Within PET-MAD, in a cluster expansion on structures that the potential relaxed and DFT didn't, ScCu2Si2 in I4/mmm (pair: Cu Si) (remark: or higher) is found to have a T for full site disorder (MLIP-based CE) of 4000 K. LiLaBiSb in P4/nmm (pair: Bi Sb) was studied in PET-MAD, in a cluster expansion on structures that the potential relaxed and DFT didn't (remark: or higher), where its T for full site disorder (MLIP-based CE) equals 4000 K.